We ran CHGNet 0.3.0 (machine-learned potential) on the (100) surface of TiNbO4 (I-4m2) (5.9 Å film) and found that its γ_surf is 0.46 J/m².
When a bct In(100) slab (15.4 Å thick) is calculated with PBEsol, the γ_surf is 0.53 J/m². Experimentally, In (I4/mmm) has a mean surface energy of 0.674 J/m² (high temperature, near melting point).
When an α-Li₂O(311) slab (12.6 Å thick) is calculated with rigid-ion Morse (force field), the γ_surf is 1.45 J/m².
When a GaAlN₂(010) slab (Pmc2₁, no. 26) (5.4 Å thick) is calculated with PBE (remark: doubtful: it includes the strain energy of another functional's geometry), the γ_surf is 1.54 J/m².
We ran PBEsol on an α-Ga₂O₃(0001) slab (9.0 Å thick) and found that its γ_surf is 1.10 J/m².
We ran MACE-MPA-0 (machine-learned potential) on a B1 ThSb(001) slab (18.9 Å thick) and found that its γ_surf is 0.65 J/m².
We ran PBEsol on the (11-20) surface of LaY3O6 (P3m1) (5.6 Å film) and found that its γ_surf is 1.38 J/m².
When a Heusler Ni₂MnSn(110) slab (4.2 Å thick) is calculated with PBE (remark: doubtful: it includes the strain energy of another functional's geometry), the γ_surf is 1.43 J/m².
We ran PBE on a half-Heusler MnPtSb(110) slab (6.6 Å thick) and found that its γ_surf is 1.00 J/m².
We ran SevenNet-l3i5 (machine-learned potential) on the (100) facet of costibite (CoSbS) (7.2 Å thick) and found that its γ_surf is 0.89 J/m².
We ran MACE-MPA-0 (machine-learned potential) on a CsRbI₂(112̄0) slab (R3̄m, no. 166) (8.1 Å thick) and found that its γ_surf is 0.20 J/m².
We ran MACE-MPA-0 (machine-learned potential) on a Sr₂HfZrO₆(100) slab (I4/m, no. 87) (11.5 Å thick) and found that its γ_surf is 1.09 J/m².
When a ReCoSi₂(001) slab (P2₁, no. 4) (4.7 Å thick) is calculated with MACE-MPA-0 (machine-learned potential), the γ_surf is 2.44 J/m².
When a HfTiO₄(100) slab (Pmma, no. 51) (7.8 Å thick) is calculated with PET-OMAD-S (machine-learned potential), the γ_surf is 0.86 J/m².
When a CoCu₂(001) slab (I4/mmm, no. 139) (22.0 Å thick) is calculated with PBEsol, the γ_surf is 1.83 J/m².
When a PtNiAlAs(100) slab (Pmn2₁, no. 31) (3.7 Å thick) is calculated with PBE, the γ_surf is 1.00 J/m².
When the (11-20) surface of CuInO2 (P3m1) (5.1 Å film) is calculated with PBE, the γ_surf is 0.72 J/m².
We ran LDA on the (001) surface of Ni2GeSi (P21/m) (5.8 Å film) (remark: doubtful: it includes the strain energy of another functional's geometry) and found that its γ_surf is 1.64 J/m².
When a SrTe₂(001) slab (Pa3̄, no. 205) (4.0 Å thick) is calculated with PBE, the γ_surf is 0.26 J/m².
When an AlBN₂(112̄0) slab (P3m1, no. 156) (4.3 Å thick) is calculated with LDA (remark: doubtful: it includes the strain energy of another functional's geometry), the γ_surf is 1.79 J/m².
When a monoclinic TcO₂(010) slab (7.1 Å thick) is calculated with PBEsol, the γ_surf is 1.82 J/m².
We ran PBEsol on a Sc₂In₂AlN₅(100) slab (C2/m, no. 12) (18.3 Å thick) and found that its γ_surf is 2.64 J/m².
We ran MEAM (force field) on the (10-10) surface of CoCu (P-3m1) (8.6 Å film) and found that its γ_surf is 1.59 J/m².
When the (010) surface of orthorhombic Cu2GeSe3 (Imm2) (17.8 Å film) is calculated with PET-MAD-S 1.6 (machine-learned potential), the γ_surf is 0.31 J/m².
When a CsCl-type HfRu(110) slab (9.1 Å thick) is calculated with LDA (remark: doubtful: it includes the strain energy of another functional's geometry), the γ_surf is 2.63 J/m².
We ran PBE on a GdPd₂P₂(100) slab (I4/mmm, no. 139) (8.2 Å thick) and found that its γ_surf is 1.13 J/m².
When the (001) surface of alpha-ZrSi (Pnma) (5.3 Å film) is calculated with r2SCAN, the γ_surf is 2.38 J/m².
We ran MACE-MPA-0 (machine-learned potential) on the (100) surface of MnGaSn (P4/nmm) (4.0 Å film) and found that its γ_surf is 0.85 J/m².
We ran LDA on a B2 NiAl(110) slab (Pm3̄m, no. 221) (10.2 Å thick) (remark: doubtful: it includes the strain energy of another functional's geometry) and found that its γ_surf is 2.02 J/m².
When the (11-20) surface of Ti2CN (R-3m) (7.5 Å film) is calculated with LDA, the γ_surf is 3.68 J/m².
We ran r2SCAN on the (100) surface of NiAl5 (C2/m) (13.3 Å film) (remark: doubtful: it includes the strain energy of another functional's geometry) and found that its γ_surf is 0.93 J/m².
We ran CHGNet 0.3.0 (machine-learned potential) on a VSi(010) slab (Amm2, no. 38) (6.0 Å thick) (remark: doubtful) and found that its γ_surf is 1.67 J/m².